Calculated properties

Q: What does HSE06+D3(BJ) give for a neutral native phosphorus interstitial in orthorhombic ZnP2O4H4 (Pmma) (44-atom cell, chemical potentials of the pure elements) (remark: doubtful: it includes the strain energy of another functional's geometry)?
A: The defect formation enthalpy ΔHf is 1.59 eV.

Task: estimate the SevenNet-0 (machine-learned potential) result for Pb4CdSe2STe2 (Cm).
Answer: bulk modulus B0 43 GPa

Task: estimate the AM05 result for a neutral tin vacancy in monoclinic SnGeSi3 (C2/m) (30-atom cell, chemical potentials of the pure elements) (remark: doubtful: it includes the strain energy of another functional's geometry).
Answer: defect formation enthalpy ΔHf 1.36 eV

Q: What does HISS give for trigonal Mg6Pd2Zn (P-3m1)?
A: The calculated E_gap is 0.00 eV.

Task: estimate the DFT (LDA) result for monoclinic Sr2Rh2Ga3 (C2/m).
Answer: D(E) averaged from about 0.4 eV below to about 0.4 eV above EF 0.461 states/eV per atom

Task: estimate the hybrid DFT (HSE06) result for the (10-10) facet of rhombohedral SrCaF2 (R-3m) (slab thickness = 11.8 Å) (remark: doubtful: it includes the strain energy of another functional's geometry).
Answer: surface energy per unit area 0.52 J m-2

Q: What does DFT (r2SCAN) give for a neutral carbon vacancy (next to 6 Ta) in rhombohedral HfTa2VC3 (R3m) (supercell of 28 atoms)?
A: The D(E) averaged from about 0.4 eV below to about 0.4 eV above EF is 0.489 states/eV per atom.

Q: What does r²SCAN+SOC give for Si substituting for As in BaCu4As2 (R-3m) (1 in 8)?
A: The D(E) averaged from about 0.4 eV below to about 0.4 eV above EF is 0.271 states/eV per atom.

Q: What does DFT (LDA) give for substitutional calcium on the zirconium site in c-Zr3N4 (1-in-12 replacement) (remark: doubtful: it includes the strain energy of another functional's geometry)?
A: The substitutional energy is 3.67 eV.

Q: What does B1WC give for a neutral Cs interstitial in CsB3H3 (Fm-3m) (28-atom cell) (remark: doubtful)?
A: The cell spin magnetic moment is 0.500 μ_B and the largest atomic spin magnetic moment is 0.025 μ_B.

Q: What does DFT-PBEsol give for orthorhombic VAu2 (Cmcm)?
A: The net spin moment is 0.56 μB per atom.

Task: estimate the HISS result for the (110) facet of tetragonal RuNbO4 (I41md) (slab thickness = 4.8 Å).
Answer: electron affinity 5.38 eV

Q: What does DFT-PBEsol give for substitutional palladium on the gold site in triclinic Au2Cu13 (P-1) (1-in-4 replacement)?
A: The substitutional energy is -0.29 eV.

Task: estimate the hybrid DFT (HSE06) result for orthorhombic InGa3N2As2 (Cmm2).
Answer: D(E) averaged from about 0.4 eV below to about 0.4 eV above EF 0.082 states/eV per atom

Task: estimate the rVV10 result for a sheet of PbI2 (P3m1) (3 layers).
Answer: cleaving energy 0.26 J m-2

Q: What does DFT (r2SCAN) give for a neutral Th-on-Ba antisite in BaThP2O8 (C2/c) (48-atom cell)?
A: The cell spin magnetic moment is 2 μ_B and the largest atomic spin magnetic moment is 0.896 μ_B.

Task: estimate the DFT (LDA) result for monoclinic At2Br (C2) (remark: without LO-TO splitting).
Answer: top zone-centre optical mode 156 cm^-1

Q: What does hybrid DFT (HSE06) give for substitutional aluminum on the zinc site (next to 4 Te) in monoclinic Hg2Zn2STe3 (Cm) (1-in-8 replacement) (remark: doubtful: it includes the strain energy of another functional's geometry)?
A: The substitutional energy is 0.71 eV.

Task: estimate the MACE-MPA-0 (machine-learned potential) result for tetragonal HfSc2MnRu2 (I4/mmm).
Answer: transverse acoustic velocity vT in polycrystalline form 2.669 km/s and Debye temperature from elastic constants 343.6 K

Q: What does TASK give for ScInCrO6 (Fmm2)?
A: The median photon energy of the optical transitions is 6.112 eV.

Q: What does DFT (LDA) give for rhombohedral Nb3V3CoRh (R3) (remark: doubtful: it includes the strain energy of another functional's geometry)?
A: The formation energy per atom is -0.17 eV/atom.

Q: What does GLLB-SC give for GaB2N3 (Amm2)?
A: The direction-averaged hole mass mh (harmonic mean) is 2.445 m₀.

Task: estimate the MACE-MPA-0+D3(BJ) (machine-learned potential) result for a neutral tellurium vacancy in tetragonal K5AuO2Te (P4/mmm) (36-atom cell, chemical potentials of the pure elements).
Answer: defect formation enthalpy ΔHf 3.45 eV

Q: What does hybrid DFT (HSE06) give for tetragonal BeAg2GeS4 (I-4)?
A: The formation energy per atom is -0.54 eV/atom.

Q: What does DFT (LDA) give for neutral antisite silicon on the germanium sublattice (next to 1 Si and 3 Sn) in monoclinic Sn4SiGe3 (Pm) (supercell of 32 atoms)?
A: The calculated HOMO-LUMO gap is 0.000 eV.

Q: What does r²SCAN+rVV10 give for the (001) surface of In (P4132) (8.1 Å film) (remark: doubtful)?
A: The D(E) averaged from about 0.2 eV below to about 0.2 eV above EF is 0.404 states/eV per atom.

Task: estimate the r²SCAN+SOC result for substitutional tin on the zirconium site in tetragonal ZrTa2NbN4 (P4mm) (1-in-4 replacement).
Answer: D(E) averaged from about 0.4 eV below to about 0.4 eV above EF 0.370 states/eV per atom

Q: What does DFT (r2SCAN) give for the (100) surface of Ga2AsSb (P21) (11.4 Å film)?
A: The D(E) averaged from about 0.2 eV below to about 0.2 eV above EF is 0.200 states/eV per atom.

Q: What does DFT-PBEsol give for the (010) surface of V3C (Pnma) (13.1 Å film)?
A: The vacuum work function is 4.01 eV.

Task: estimate the hybrid DFT (HSE06) result for the (010) facet of monoclinic MgCdHgTe3 (Cm) (slab thickness = 9.2 Å).
Answer: calculated min. direct gap 2.193 eV

Task: estimate the PBEsol+DMFT result for monoclinic Ti3PtSi4 (Pm).
Answer: maximum dynamically screened moment of a d shell in the paramagnetic state 0.148 μ_B and max. instantaneous d moment 1.654 μ_B

Q: What does DFT (r2SCAN) give for the (100) surface of Cd3SSeTe (Imm2) (6.5 Å film)?
A: The ionization potential (IP) is 5.58 eV.